First-principles data

GaInO4Zn in #160, bromine substituting for oxygen (Br_O), ordered model, (1 Ga + 3 Zn)-coordinated O site, charge +1, no free-carrier scattering, 1e20 defects/cm³, averaged over directions; PBEsol (partly with r2SCAN force constants) + T-matrix and Boltzmann transport (remark: the same calculation in r2SCAN missed its lab check on dopants that give free carriers; the defect's scattering is probably a little low; the real, disordered material conducts heat much less well); lattice thermal conductivity κL at room temperature including only the force-constant perturbation of the defect 19.1 W/(m K)